Simulation summary

| formula | space group | system | method | remark | result |
|---|---|---|---|---|---|
| Cu2O(100) model of Cu native oxide with 5.6 bridging OH nm⁻² compared with amorphous SiO2 with 4.1 OH nm⁻² | - | initial uptake of HfCl4 after the inhibitor butylphosphonic acid (100 Pa; a layer with a one-molecule gap in each cell wherever it stays), at 10 Pa precursor | transition-state theory on optB88-vdW//r2SCAN+rVV10 (no better than guessing on published processes) | r2SCAN+rVV10 missed its lab check on sticking probabilities; first steps on ideal surfaces, not a film's selectivity; one patch of a glass that a learned potential made; the slab has a lower form; this approach missed its lab check on selectivity; uptake on SiO2 may be too high; uptake on oxidised Cu is rough | decimal log of the ratio of uptake rates on oxidized Cu and on SiO2 at 150 °C -15.2; decimal log of the ratio of uptake rates on oxidized Cu and on SiO2 at 250 °C -13.1; decimal log of the ratio of uptake rates on oxidized Cu and on SiO2 at 350 °C -11.6 |
| am-InGaZnO4 | - | O atom (bonded to 1 In and 3 Zn at 1.98 to 2.15 Å), melt-quench model no. 8, without defects | r2SCAN with semicore states | such values missed their lab check; a learned potential made the glass | nuclear quadrupole coupling constant C_Q of ¹⁷O -2.46 MHz |
| trivalent silicon center (three Si-Si back bonds) plus added hydrogen near the (001) Si/Si2N2O boundary | - | 1.0 Å deep in Si, measured from interface 2 | HISS | one site in one model; a lower structure may be missing; the same calculation in HSE06 missed its lab check | energy change on passivation, with atoms exchanged with H2 molecules and the Fermi level at the centre of the silicon band gap (negative if energy is released) -1.10 eV |
| Pca2₁ ZrO2 with 6.25% Ti on the cation sites | - | (001) film, biaxial strain ε = +1%, one quasi-random cation arrangement in a Zr30Ti2O64 cell | r²SCAN | not checked against measurements | a lattice parameter 5.341 angstrom; lattice constant b 5.103 angstrom; cell length c 5.060 angstrom |
| aqueous cleavage of the Si-O bond of Si(OH)3-OCH3 (a cluster model of deposited SiO2) by HF2⁻ | - | 3 additional explicit water molecules, 1 M etchant, associative pathway, not the lowest path found | ωB97M-V/C-PCM//B3LYP-D4 | this method missed its lab check | activation free energy at 25 °C (largest rise from the reactants or any earlier minimum) 57.8 kJ mol⁻¹ |
| bond-cleaving attack of water, assisted by ethylenediamine (en), on the Si–N bond of the Si3N4 cluster model Si(NH2)2F-NHSiH3 in the aqueous phase | - | 1 M etchant, 3 more waters treated explicitly, associative channel | ωB97M-V/SMD//B3LYP-D4 | this method missed its lab check | ΔE_elec of the reactant complex vs. separated reactants -36.1 kJ mol⁻¹; electronic energy of TS1 (Si–O bond formation) relative to the isolated reactants -16.9 kJ mol⁻¹; electronic energy ΔE of the first intermediate (an adduct) with the separated reactants as zero -40.6 kJ mol⁻¹; ΔE_elec of the H-transfer transition state TS2 vs. separated reactants -40.7 kJ mol⁻¹; electronic energy of the addition intermediate Int2 relative to the separated-reactant asymptote -57.4 kJ mol⁻¹; TS3 electronic energy (H transfer, vs. free reactants) -43.5 kJ mol⁻¹ |
| α-aluminum(III) oxide | - | Co in an interstitial position, spin magnetic moments of 0 and 1 μB in charge states -1 and -2, respectively | HSE06 | a lower electronic state was found; one vibration describes it poorly; such values missed their lab check | S_HR in charge state -1, from the geometry of charge state -2 83; effective phonon energy ħΩ in charge state -1, along the -1/-2 configuration coordinate 36 meV; effective phonon energy ħΩ in charge state -2, along the -1/-2 configuration coordinate 40 meV |
| reaction cyclo[CCHCHCHCHCH]* → cyclo[CCCHCHCHCH]* + H* on Mo/N-terminated β-Mo2N(001) | - | - | optB88-vdW//rev-vdW-DF2 | not checked against measurements | ΔE_r (each adsorbed species calculated separately) -0.05 eV |
| CO adsorbed on bare Ir(111) | - | coverage 0.98 per nm², intact | r2SCAN+rVV10 | - | adsorbate net charge from Bader analysis -0.11 e; change in surface work function due to the adsorbate 0.06 eV |
| periodically repeated stack of (001)-oriented TiO2 and ZrO2 layers on a common anatase lattice | - | 1/1 cation-layer period, stress-free, C2 symmetry | r2SCAN+rVV10 | not checked against measurements | O character of the VBM 0.97; fractional contribution of titanium to the conduction band edge 0.90; fractional contribution of oxygen to the conduction band edge 0.06 |
| H-terminated Si(110) except at the reaction site | - | reaction F* + H* → HF(g) (recombinative desorption) at two bonded surface atoms (Si-F and Si-H), cell cross-section 1.25 nm² parallel to the surface | HSE06-D3(BJ)//r2SCAN+rVV10 | not checked against measurements | ΔE_rxn (separated products) 3.08 eV; reaction energy ΔE before by-product desorption, products adsorbed 2.84 eV; product desorption energy 0.24 eV |
| isolated neutral C–Cu atom pair | - | most stable electronic state found, plus sign indicates excess positive charge on the Cu side | scalar-relativistic r2SCAN | - | dipole moment function μ(R) at R = 0.9 Å 0.13 D; dipole moment function μ(R) at R = 1 Å 0.55 D; dipole moment function μ(R) at R = 1.1 Å 1.03 D; dipole moment function μ(R) at R = 1.2 Å 1.52 D; dipole moment function μ(R) at R = 1.3 Å 1.96 D; dipole moment function μ(R) at R = 1.4 Å 2.33 D |
| gaseous MoBr(CO) | - | name: bromo(carbonyl)molybdenum | ωB97X-D3(BJ) | - | stockholder (Hirshfeld) charge on Mo 0.34 e; stockholder (Hirshfeld) charge on Br -0.31 e; Hirshfeld charge of the carbonyl ligand -0.03 e; Hirshfeld spin density on Mo 4.39; Hirshfeld spin density on Br 0.14; Hirshfeld N_α − N_β for the carbonyl ligand 0.48 |
| SiO2(0001) (α-quartz, 9.7 geminal silanols/nm²) | - | C atom (in C3H10N, which has no bond to the surface; bonded to 3 H and C) of reacted HNEtMe (turned into C3H10N (with H from the slab, with no bond to the surface)), areal coverage of 0.70 per square nanometer | HSE06 ΔSCF on r2SCAN+rVV10 geometries | not checked against measurements; other products may be lower | core-level C 1s binding-energy shift (relative to C bonded to 3 H and C in gaseous HNEtMe) 0.54 eV |
| tetragonal Sc1 Zn12 | I4/mmm | DFT-r2SCAN optimised crystal structure | r2SCAN + Boltzmann transport with a constant mean free path | this method missed its lab check; the mean Hall coefficient's sign depends on the scattering that is assumed; the bands' parts of the mean Hall coefficient nearly cancel, so unequal scattering could change even its sign | normal Hall coefficient at 295 K (low field along a, negative for n-type conduction) -0.870 ×10⁻¹⁰ m³/C; R_H (ordinary, B → 0, B ∥ c, T = 295 K, negative if electron-like) 4.38 ×10⁻¹⁰ m³/C; low-field ordinary Hall constant at 295 K, averaged over field directions (positive if hole-like) 0.879 ×10⁻¹⁰ m³/C |
| InAs (F-43m) at a substitutional Se doping level of 2.8×10²⁰ cm⁻³ (As-site dopant fraction x = 1.56%) | - | without spin-orbit coupling, r2SCAN+rVV10 cell size and shape kept as before doping, periodically spaced neutral dopants | TASK on r2SCAN geometries | the same calculation in HSE06 missed its lab check; the sampled k-points may miss some valleys | increase in the optical gap ΔE_g,opt (undoped host, equal electron density in jellium) 1.221 eV; m*_opt (undoped host + jellium, same electron concentration) 0.255 m_e; unscreened Drude plasma energy with the dopants replaced by jellium at the same free-electron density 1.23 eV |
| Co(tmeda)(C2H5)Cl adsorbed on Co(0001) | - | tmeda: tetramethylethylenediamine | rev-vdW-DF2 | some starts fell apart, so it may be short-lived | q_ads (Bader) -0.28 e; ΔΦ upon adsorption (1 adsorbate per 1.33 nm²) -1.55 eV; highest harmonic vibrational frequency of the adsorbate 3075 cm^-1 |
| HfCl4 + CH3OH → Hf(CH3O)Cl3 + HCl protolysis transition state in the gas phase | - | singlet reaction channel | ωB97X-D3(BJ) | - | breaking hafnium–chlorine bond distance 2.76 angstrom; Hf–Cl Mayer BO (bond being broken) 0.40; breaking hydrogen–oxygen bond distance 1.44 angstrom; H–O Mayer BO (bond being broken) 0.19; bond-forming Hf···O distance 2.00 angstrom; forming-bond Hf-O Mayer BO 0.84 |
| gas-phase reaction PdCl2 → PdCl + Cl | - | - | a collision-limit estimate on PBE0-D3(BJ) | not checked against measurements; spin-orbit coupling is treated only roughly | upper bound on log10(k∞/s⁻¹) at 200 °C -8.5; upper bound on log10(k∞/s⁻¹) at 300 °C -4.1; upper bound on log10(k∞/s⁻¹) at 400 °C -1.1 |
| (0001)-oriented WZ AlN between two shorted SrRuO3(001) electrodes terminated by SrO planes | - | 8-cation-layer film, SrRuO3 (cubic perovskite) strained to the film lattice, abrupt monodomain model | LDA on r2SCAN+rVV10 geometries | the same calculation in r2SCAN+rVV10 missed its lab check; an electrode reconstructed; carriers spilled into the film in r2SCAN+rVV10, so barriers and fields reflect a pinned band edge, not the interface; includes any change in the interface's bonding | Δφ_Bn on switching P from pointing toward the electrode to pointing away from it 4.52 eV |
| freestanding ZrO2 membrane with (110) faces and 8 cation layers, derived from the monoclinic P21/c polymorph | - | pristine surfaces, ε_biaxial = +1.5% | r2SCAN+rVV10 | this method missed its lab check | cation interlayer relaxation Δd_1,2 vs. bulk (counted from the surface inward, top and bottom averaged) -17.7 %; cation interlayer relaxation Δd_2,3 vs. bulk (counted from the surface inward, top and bottom averaged) 7.7 %; cation interlayer relaxation Δd_3,4 vs. bulk (counted from the surface inward, top and bottom averaged) -5.8 %; cation interlayer relaxation Δd_4,5 vs. bulk (counted from the surface inward, top and bottom averaged) 3.3 % |
| gas-phase ion-pair formation e⁻ + AlCpH → AlH⁺ + Cp⁻ + e⁻ | - | - | r2SCAN-D4//ωB97X-D3(BJ) | not checked against measurements | 0 K thermochemical limit for the reaction 8.71 eV |
| reaction CoCp2(g) + AlI3(g) + 5 H2(g) → CoAl(s) + 2 CH3CHCH2(g) + 2 C2H4(g) + 3/2 I2(g) | - | - | ωB97M-V with measured sublimation enthalpies and rev-vdW-DF2's formation energy of the solid | this method missed its lab check | enthalpy change of the reaction at 298 K -0.32 eV |
| a-InZnO (In:Zn = 1:3) | - | O atom (neighbours Zn at 1.99 Å (which has 4 O), Zn at 2.04 Å (5 O), Zn at 2.05 Å (5 O), In at 2.14 Å (5 O); 3.56 Å from the defect) at an O vacancy (charge 0; the missing O was bonded to 2 In and 2 Zn; nearest metals In at 1.7 Å, Zn at 2.3 Å, In at 2.5 Å, Zn at 2.6 Å and Zn at 3.1 Å), spectrum broadened by 1 eV, photon energies calibrated using the experimental ZnO peak | r2SCAN with a full core hole | such values missed their lab check; a learned potential made the glass; it may ionize in a larger cell; includes a lasting rearrangement of the glass | photon energy at which the O K-edge absorption cross section first reaches 0.25 Mb 531.58 eV; centroid energy of the O K-edge absorption spectrum between 528 and 548 eV 538.39 eV; photon energy at the only peak of the oxygen K-edge X-ray absorption spectrum 537.0 eV |
| clean CoSi2(111) surface with Si–Co–Si trilayer termination | - | C atom (bonded to 3 H and N; one of 4 alike) of intact adsorbed SiMe2(NMe2)2, areal coverage of 0.91 per square nanometer | r2SCAN ΔSCF on r2SCAN+rVV10 geometries | its lab check passed, but had no case like this; the hole is probably overscreened in this small cell | C 1s binding energy (referenced to the Fermi level, calibrated to one measured line) 285.89 eV |
| anatase TiO2 co-doped with 1 N substituting for O and 1 interstitial H per 8 formula units | - | energetically most favorable arrangement found, no external stress, Cm space group, axes of the anatase parent cell with a ≤ b | PBEsol on r2SCAN+rVV10 geometries | not checked against measurements | mean Born effective charge Z*_aa of Ti 6.51 e; bb component of the Born effective charge tensor averaged over Ti sites 6.45 e; mean Z*_cc(Ti) 5.61 e; mean Born effective charge Z*_aa of O -3.42 e; bb component of the Born effective charge tensor averaged over O sites -3.13 e; mean Z*_cc(O) -2.84 e |
| dissociative electron attachment to gas-phase WOCl4 yielding WCl4⁻ + O | - | - | ωB97M-V//ωB97X-D3(BJ) | not checked against measurements; unsure, as CCSD(T) disagrees | 0 K thermochemical limit for the reaction 3.52 eV |
| adsorbed Rh atom on Si-terminated RhSi(011) (MnP type) | - | most stable bulk-truncated termination | PBEsol | not checked against measurements | E_f^eff at 300 °C (relative to stoichiometric bulk) 1.40 eV |
| monoclinic hafnium(IV) oxide | - | Br incorporated on the O sublattice, O site type: 3 × Hf at mean 2.08 Å, spin polarization 0 μB at q = +3 and 1 μB at q = +2 | r²SCAN | it has rearranged away from the named sites; one charge is never the lowest (negative U); from an extrapolated curve; such values missed their lab check | relaxation energy in charge state +3, from the equilibrium geometry of charge state +2 1.37 eV; S_HR in charge state +3, from the geometry of charge state +2 52 |
| aluminium nitride | - | As incorporated on the N sublattice | G0W0 from r2SCAN + r2SCAN relaxation energies | the host's gap may be too narrow; not converged with the cell's size; not checked against measurements | (+/0) charge transition level above the VBM 1.49 eV |
| bare Pnma-NiSi(010) (shortest cell edge along b) | - | C atom (bonded to H and 2 C, and to Si of the surface; one of 2 alike) of intact adsorbed NiCp2, areal coverage of 0.89 per square nanometer | RPBE ΔSCF on r2SCAN+rVV10 geometries | its lab check passed, but had no case like this; the thin slab distorts; the surface is metastable, as it has a lower form; partly dissociated, with a bond stretched by over 18% | C 1s binding energy (referenced to the Fermi level, calibrated to one measured line) 283.98 eV |
| gaseous SI2 | - | name: sulfur diiodide | ωB97X-D3(BJ) | - | stockholder (Hirshfeld) charge on S -0.05 e; Hirshfeld atomic charge of each I 0.02 e |